r²SCAN+rVV10 run on F-43m GaP(110) on I-42d MgGeP2(100) finished: ideal work of separation = 0.976 J/m2, smallest cross-interface atomic separation = 2.20 Å, interface dipole barrier = -0.00820 eV